First-principles data

Q: What does r2SCAN give for Sc2Mg2Ni3 in R-3m?
A: The volume is 16.5 Å³/atom.

Task: estimate the r2SCAN result for Ba2MgAu6Si in R-3m.
Answer: volume 24.5 Å³/atom

Q: What does r2SCAN+U give for K2LiMnO4 in C2/m?
A: The volume is 14.7 Å³/atom.

Q: What does r2SCAN give for Hf2CS in R3m?
A: The volume is 14.8 Å³/atom.

Q: What does r2SCAN give for Cr2FePd8 in C2/m?
A: The volume is 14.6 Å³/atom.

Q: What does r2SCAN+U+rVV10 give for CsBiVI6 in P312?
A: The volume is 47.7 Å³/atom.

Q: What does r2SCAN+rVV10 give for ordered Cs0.2K0.8Br in Immm?
A: The volume is 37.5 Å³/atom.

Q: What does r2SCAN give for Ca3Zn8 in Immm?
A: The volume is 20.3 Å³/atom.

Task: estimate the r2SCAN+rVV10 result for SrAgBrCl2 in P2_1/m.
Answer: volume 29.4 Å³/atom

Task: estimate the r2SCAN result for CuAgZnGa in F-43m.
Answer: volume 14.5 Å³/atom

Q: What does r2SCAN+rVV10 give for C13H11N3O in P-1?
A: The volume is 9.3 Å³/atom.

Q: What does r2SCAN give for La3Mg3AuTl2 in P-62m?
A: The volume is 27.6 Å³/atom.

Task: estimate the r2SCAN result for Y7Ni2Se2 in Imm2.
Answer: volume 24.8 Å³/atom

Task: estimate the r2SCAN result for La3Au2Ga9 in Immm.
Answer: volume 20.5 Å³/atom

Q: What does r2SCAN give for Hf3VGa2N2 in P3m1?
A: The volume is 14.6 Å³/atom.

Task: estimate the r2SCAN result for Y2ScIn in Imm2.
Answer: volume 27.9 Å³/atom